DFT results

ordered Sr<sub>0.25</sub>Ba<sub>0.75</sub>S (P4/mmm, no. 123) by DFT-PBEsol => elastic constant C13 17.77 GPa, elastic constant C33 107.9 GPa, elastic constant C44 19.49 GPa, Poisson's ratio (Hill average) 0.259, longitudinal speed of sound in a polycrystal 4.456 km/s, transverse speed of sound in a polycrystal 2.540 km/s
MnGeN2 (P63/mmc) by DFT-r2SCAN => elastic constant C13 111.5 GPa, elastic constant C33 596.1 GPa, elastic constant C44 122.7 GPa, largest spin moment on one atom 2.694 μB, Poisson's ratio (Hill average) 0.239, longitudinal speed of sound in a polycrystal 7.672 km/s [lab value: MnGeN2 (Pna21): ordered moment = 3.5 μB (for Mn, 298 K)]
ZrSrP<sub>2</sub>O<sub>8</sub> (P-3m1, no. 164) by DFT-PBEsol => elastic constant C13 31.42 GPa, elastic constant C33 94.05 GPa, elastic constant C44 48.12 GPa, Poisson's ratio (Hill average) 0.259, longitudinal speed of sound in a polycrystal 6.026 km/s, transverse speed of sound in a polycrystal 3.439 km/s
LiRhS2 (P-3m1) by DFT-PBEsol => elastic constant C13 41.79 GPa, elastic constant C33 87.16 GPa, elastic constant C44 33.09 GPa, Poisson's ratio (Hill average) 0.269, longitudinal speed of sound in a polycrystal 5.275 km/s, transverse speed of sound in a polycrystal 2.965 km/s
AuAlI4 (I-4) by N12 => elastic constant C13 2.92 GPa, elastic constant C33 9.91 GPa, elastic constant C44 4.63 GPa, Poisson's ratio (Hill average) 0.102, longitudinal speed of sound in a polycrystal 1.236 km/s, transverse speed of sound in a polycrystal 0.823 km/s
Ga2Al3N5 (R3m) by DFT-PBEsol => elastic constant C13 84.86 GPa, elastic constant C33 418.5 GPa, elastic constant C44 97.26 GPa, Poisson's ratio (Hill average) 0.259, Vickers hardness (empirical estimate) 17.03 GPa, longitudinal speed of sound in a polycrystal 8.825 km/s
PtYP<sub>2</sub> (I-4m2, no. 119) by DFT-PBEsol => elastic constant C13 107.0 GPa, elastic constant C33 256.6 GPa, elastic constant C44 94.25 GPa, Drude plasma energy (mean over directions) 4.592 eV, Drude plasma energy (in the basal plane) 4.536 eV, Drude plasma energy (along c) 4.701 eV
ordered MgS<sub>0.25</sub>Se<sub>0.5</sub>Te<sub>0.25</sub> (R3m, no. 160) by DFT-PBEsol => elastic constant C13 31.08 GPa, elastic constant C33 76.20 GPa, elastic constant C44 11.67 GPa, Poisson's ratio (Hill average) 0.357, longitudinal speed of sound in a polycrystal 4.499 km/s, transverse speed of sound in a polycrystal 2.122 km/s